Relaxed structures from a DFT study of the reaction SiHCl3* → SiHCl2* + Cl* on Si-terminated tetragonal WSi2(112) precovered with 6.4 Br per nm²

They can include metastable forms and reference structures, such as a clean host or a free molecule. Learned potentials proposed many of the starting structures, and made any amorphous part.

A slab (Br8Si60W24), relaxed in rev-vdW-DF2 with the first 48 atoms held:
92
Lattice="12.8777 0 0 -3.2607 9.6582 0 0 0 27.5" pbc="T T F"
Si 3.079 3.092 6
Si 9.518 3.092 6
Si -0.154 6.311 6
Si 6.285 6.311 6
Si 3.051 9.531 6
Si 9.49 9.531 6
Si 5.51 2.3 6.67
Si 11.949 2.3 6.67
Si 2.276 5.519 6.67
Si 8.715 5.519 6.67
Si -0.957 8.739 6.67
Si 5.482 8.739 6.67
W 1.479 1.485 7.322
W 7.918 1.485 7.322
W 4.685 4.705 7.322
W 11.124 4.705 7.322
W 1.451 7.924 7.322
W 7.89 7.924 7.322
Si 3.887 0.671 7.973
Si 10.326 0.671 7.973
Si 0.654 3.89 7.973
Si 7.093 3.89 7.973
Si 3.86 7.109 7.973
Si 10.299 7.109 7.973
Si 3.085 3.098 8.643
Si 9.524 3.098 8.643
Si -0.148 6.317 8.643
Si 6.29 6.317 8.643
Si 3.057 9.537 8.643
Si 9.496 9.537 8.643
W 5.493 2.283 9.294
W 11.932 2.283 9.294
W 2.26 5.503 9.294
W 8.699 5.503 9.294
W -0.973 8.722 9.294
W 5.465 8.722 9.294
Si 1.462 1.468 9.946
Si 7.901 1.468 9.946
Si 4.668 4.688 9.946
Si 11.107 4.688 9.946
Si 1.435 7.907 9.946
Si 7.874 7.907 9.946
Si 3.893 0.676 10.616
Si 10.332 0.676 10.616
Si 0.66 3.896 10.616
Si 7.099 3.896 10.616
Si 3.866 7.115 10.616
Si 10.304 7.115 10.616
W 3.078 3.076 11.262
W 9.5 3.081 11.266
W -0.147 6.314 11.265
W 6.291 6.298 11.253
W 3.035 9.538 11.26
W 9.491 9.529 11.291
Si 5.444 2.34 11.878
Si 2.294 5.512 11.885
Si 8.697 5.511 11.882
Si -0.96 8.747 11.878
Si 5.447 8.729 11.906
Si 11.96 2.268 12.042
Si 8.027 1.422 12.614
Si 1.473 7.938 12.635
Si 1.471 1.476 12.737
Si 11.138 4.662 12.697
Si 4.678 4.673 12.833
Si 7.895 7.886 12.769
W 10.323 7.112 13.148
W 10.337 0.658 13.203
W 7.138 3.946 13.211
W 0.712 3.964 13.177
W 3.876 7.148 13.161
W 3.909 0.623 13.273
Si 3.023 3.187 13.844
Si -0.121 6.263 13.827
Si 6.279 6.261 13.82
Si 9.576 3.017 13.86
Si 9.669 9.445 13.875
Si 6.19 1.623 14.048
Si 9.085 5.349 14.361
Si 2.488 5.529 14.516
Si -0.728 8.448 14.511
Si 5.782 8.528 14.524
Si 2.756 8.993 14.53
Si 11.588 1.212 15.225
Br -0.126 3.24 15.582
Br 3.332 1.795 15.711
Br 6.667 3.166 15.852
Br 5.842 7.983 16.738
Br -1.148 8.319 16.741
Br 2.495 5.31 16.775
Br 2.435 8.988 16.782
Br 11.571 0.697 17.397
